{"compound": "InAs/Ga0.1875In0.8125As heterostructure, strained to GaSb (001)", "method": "HSE06+SOC", "conduction band offset ΔE_c (positive if lower in InAs) [eV]": 0.0204, "valence band offset ΔE_v (positive if lower in Ga0.1875In0.8125As) [eV]": -0.0616, "computed band gap of InAs [eV]": 0.263, "computed band gap of Ga0.1875In0.8125As [eV]": 0.221}
{"compound": "Si/Ge0.09375Si0.90625 heterostructure, strained to Si0.6875Ge0.3125 (001)", "method": "HSE06+SOC", "conduction band offset ΔE_c (positive if lower in Si) [eV]": 0.0732, "valence band offset ΔE_v (positive if lower in Ge0.09375Si0.90625) [eV]": -0.0460, "computed band gap of Si [eV]": 0.918, "computed band gap of Ge0.09375Si0.90625 [eV]": 0.945}
{"compound": "In0.1875Al0.8125As0.1875Sb0.8125/AlSb0.9375As0.0625 heterostructure, strained to GaSb (001)", "method": "HSE06+SOC", "conduction band offset ΔE_c (positive if lower in In0.1875Al0.8125As0.1875Sb0.8125) [eV]": 0.00300, "valence band offset ΔE_v (positive if lower in AlSb0.9375As0.0625) [eV]": 0.0419, "computed band gap of In0.1875Al0.8125As0.1875Sb0.8125 [eV]": 1.46, "computed band gap of AlSb0.9375As0.0625 [eV]": 1.50}
{"compound": "InAs/Al0.4375In0.5625As heterostructure, strained to Al0.4375In0.5625As (001)", "method": "HSE06+SOC", "conduction band offset ΔE_c (positive if lower in InAs) [eV]": 0.600, "valence band offset ΔE_v (positive if lower in Al0.4375In0.5625As) [eV]": 0.361, "computed band gap of InAs [eV]": 0.325, "computed band gap of Al0.4375In0.5625As [eV]": 1.29}
{"compound": "InP/Hg0.5Cd0.5S0.9375Se0.0625 on InP(110)", "method": "HSE06+SOC", "remark": "this method failed a lab check: barrier for electrons", "conduction band offset ΔE_c (positive if lower in InP) [eV]": -0.583}
{"compound": "β-Al1.25In0.5Ga0.25O3/β-Ga1.5Al0.5O3 heterostructure, strained to β-Ga2O3 (−201)", "method": "a dielectric-dependent hybrid+SOC", "conduction band offset ΔE_c (positive if lower in β-Al1.25In0.5Ga0.25O3) [eV]": -0.289, "computed band gap of β-Al1.25In0.5Ga0.25O3 [eV]": 5.59, "computed band gap of β-Ga1.5Al0.5O3 [eV]": 5.41}
{"compound": "Ga0.75In0.25As/GaSb0.375As0.625 heterostructure, strained to GaAs (001)", "method": "HSE06+SOC", "conduction band offset ΔE_c (positive if lower in Ga0.75In0.25As) [eV]": 0.341, "valence band offset ΔE_v (positive if lower in GaSb0.375As0.625) [eV]": -0.432, "computed band gap of Ga0.75In0.25As [eV]": 0.950, "computed band gap of GaSb0.375As0.625 [eV]": 0.859}
{"compound": "ZnTe/InAs on InAs(110)", "method": "HSE06+SOC", "remark": "this method failed a lab check: barrier for electrons", "conduction band offset ΔE_c (positive if lower in ZnTe) [eV]": -1.57}
{"compound": "Al0.8125Ga0.1875As0.4375P0.5625/Ga0.8125Al0.1875As heterostructure, strained to GaAs (001)", "method": "HSE06+SOC", "conduction band offset ΔE_c (positive if lower in Al0.8125Ga0.1875As0.4375P0.5625) [eV]": 0.185, "valence band offset ΔE_v (positive if lower in Ga0.8125Al0.1875As) [eV]": -0.549, "computed band gap of Al0.8125Ga0.1875As0.4375P0.5625 [eV]": 1.90, "computed band gap of Ga0.8125Al0.1875As [eV]": 1.53}
{"compound": "Al0.1875Ga0.8125N/Al0.0625Ga0.9375N on Al0.1875Ga0.8125N(0001)", "method": "HSE06+SOC", "conduction band offset ΔE_c (positive if lower in Al0.1875Ga0.8125N) [eV]": -0.135, "computed band gap of Al0.1875Ga0.8125N [eV]": 3.60, "computed band gap of Al0.0625Ga0.9375N [eV]": 3.37}
{"compound": "Si0.96875Ge0.03125/Ge on Si0.96875Ge0.03125(001)", "method": "HSE06+SOC", "conduction band offset ΔE_c (positive if lower in Si0.96875Ge0.03125) [eV]": 0.392, "valence band offset ΔE_v (positive if lower in Ge) [eV]": -1.02, "computed band gap of Si0.96875Ge0.03125 [eV]": 1.10, "computed band gap of Ge [eV]": 0.473}
{"compound": "Cd0.625Zn0.375Se/Zn0.6875Cd0.3125S0.25Se0.75 heterostructure, strained to InP (001)", "method": "HSE06+SOC", "conduction band offset ΔE_c (positive if lower in Cd0.625Zn0.375Se) [eV]": 0.269, "valence band offset ΔE_v (positive if lower in Zn0.6875Cd0.3125S0.25Se0.75) [eV]": 0.0188, "computed band gap of Cd0.625Zn0.375Se [eV]": 1.62, "computed band gap of Zn0.6875Cd0.3125S0.25Se0.75 [eV]": 1.91}
{"compound": "Cd0.6875Mg0.3125S/Hg0.5Zn0.0625Cd0.4375S on Hg0.0625Mg0.9375S(001)", "method": "HSE06+SOC", "conduction band offset ΔE_c (positive if lower in Cd0.6875Mg0.3125S) [eV]": -0.962, "valence band offset ΔE_v (positive if lower in Hg0.5Zn0.0625Cd0.4375S) [eV]": -0.586, "computed band gap of Cd0.6875Mg0.3125S [eV]": 2.69, "computed band gap of Hg0.5Zn0.0625Cd0.4375S [eV]": 1.14}
{"compound": "Ga0.9375In0.0625As/In0.25Al0.1875Ga0.5625As heterostructure, strained to GaAs (001)", "method": "HSE06+SOC", "conduction band offset ΔE_c (positive if lower in Ga0.9375In0.0625As) [eV]": 0.0477, "valence band offset ΔE_v (positive if lower in In0.25Al0.1875Ga0.5625As) [eV]": 0.0252, "computed band gap of Ga0.9375In0.0625As [eV]": 1.19, "computed band gap of In0.25Al0.1875Ga0.5625As [eV]": 1.26}
{"compound": "InP/In0.5625Al0.125Ga0.3125As heterostructure, strained to InP (001)", "method": "HSE06+SOC", "conduction band offset ΔE_c (positive if lower in InP) [eV]": -0.234, "valence band offset ΔE_v (positive if lower in In0.5625Al0.125Ga0.3125As) [eV]": -0.380, "computed band gap of InP [eV]": 1.38, "computed band gap of In0.5625Al0.125Ga0.3125As [eV]": 0.771}
{"compound": "InAs/In0.8125Ga0.1875As on In0.81Al0.19As(001)", "method": "HSE06+SOC", "conduction band offset ΔE_c (positive if lower in InAs) [eV]": 0.0346, "valence band offset ΔE_v (positive if lower in In0.8125Ga0.1875As) [eV]": 0.0472, "computed band gap of InAs [eV]": 0.313, "computed band gap of In0.8125Ga0.1875As [eV]": 0.395}